First-principles data

Within PBEsol, the (10-10) face of Nb2C in No. 164 (film 13.5 angstroms in thickness) is found to have a surface energy of 3.35 J/m².